Calculated properties

[HSE06] VPO4 [Pnma]: computed electronic band gap = 3.1 eV
[r2SCAN] TaV2Pt [P42/mmc]: computed electronic band gap = 0.0 eV
[r²SCAN+rVV10] C30H8F10N4 [P-1]: computed electronic band gap = 1.3 eV
[r2SCAN] Ti8FeGa2 [Immm]: computed electronic band gap = 0.0 eV
[r²SCAN+rVV10] Y6ZnTe3S2 [C2/m]: computed electronic band gap = 0.0 eV
[HSE06] AmZrO3 [Pnma]: computed electronic band gap = 1.5 eV
[HSE06] K2CoCl2F2 [C2/m]: computed electronic band gap = 4.8 eV
[r2SCAN] Sr3Pt2Sn3 [C2/m]: computed electronic band gap = 0.0 eV
[r2SCAN] V3Mo3Si2 [Pmm2]: computed electronic band gap = 0.0 eV
[HSE06] Sillén X1 phase BaBiO2Br: computed electronic band gap = 4.2 eV
[HSE06] AgCoIrO6 [P-31c]: computed electronic band gap = 0.0 eV
[HSE06] AuF2 [Immm]: computed electronic band gap = 2.7 eV